Calculated properties

Formula & Symmetry & Case & Theory & Result \\
\hline
BaGa$_2$Se$_4$ & Cccm, No. 66 & vanadium replacing Ga, under the most favorable growth conditions for the defect & r²SCAN+rVV10 with HSE06 band edges & defect formation energy with E$_F$ halfway between the VBM and CBM 0.58 eV \\
PbSe$_2$ (lead diselenide) & Pa$\bar{3}$, No. 205 & (110)-oriented surface, top layer PbSe$_2$ (out of Pb$_2$Se$_2$), then Se and, on the other side, top layer Se, then Pb (out of Pb$_2$Se$_2$) and Se & r²SCAN+rVV10 & mean E$_{surf}$ 0.38 J/m2; mean direction-averaged surface stress (tensile positive) 0.4 N/m \\